Calculated properties

Q: What does BEEF-vdW, on RPBE's structures give for Zr<sub>5</sub>CuSb<sub>3</sub>(10-10) surface in #193?
A: The ΔE<sub>ads</sub> of H* (DFT, BEEF-vdW) is -0.97 eV.

Task: estimate the BEEF-vdW, on RPBE's structures result for the (112) surface of Li2Pd3Cu3 in Pmmm.
Answer: ΔE<sub>ads</sub> of H* (DFT, BEEF-vdW) -0.31 eV, BEEF-vdW-computed energy of adsorption for CO -1.23 eV and ΔE_H* − ΔE_CO* (BEEF-vdW) 0.92 eV

Q: What does BEEF-vdW, on RPBE's structures give for the (150) surface of MoSiB in Cmcm?
A: The ΔE<sub>ads</sub> of H* (DFT, BEEF-vdW) is -0.12 eV, the BEEF-vdW-computed energy of adsorption for CO is -1.20 eV and the ΔE_H* − ΔE_CO* (BEEF-vdW) is 1.08 eV.

Task: estimate the BEEF-vdW, on RPBE's structures result for the (001) surface of Cs2Rh3S6 in C2/m.
Answer: ΔE<sub>ads</sub> of H* (DFT, BEEF-vdW) 0.05 eV, ΔE<sub>ads</sub> of S* (DFT, BEEF-vdW) -0.14 eV and BEEF-vdW adsorption energy of H relative to that of S 0.19 eV